Q: What does r2SCAN give for Mo3PtGaN (P213)?
A: The first-neighbor distance r(Mo–N) is 2.11 Å and the first-neighbor distance r(Pt–Ga) is 2.53 Å.

Q: What does r2SCAN give for Zr3Ta2Ga3 (P63/mcm)?
A: The average imaginary part of the interband relative permittivity (800–2500 nm) is 28.